Compound	Symmetry	Theory	Formation energy per atom [eV per atom]
Ba2CoWO6	Fm-3m	r2SCAN+U	-2.63